DFT results

r2SCAN gives In₇Re(BO₃)₈ (No. 2) a theoretical density of 5.83 g cm⁻³, an E_hull (compound itself excluded from the hull) of 53 meV atom⁻¹ and an atomization energy per atom of 5.75 eV atom⁻¹.